Calculated properties

Task: estimate the MS0 result for Ca2Pb2Te3S (I4/mmm) (remark: doubtful: the cell and its end members may not have kept one structure).
Answer: energy of mixing from CaPbTe2 and CaPbS2 in the P4/mmm structure 41.90 meV/atom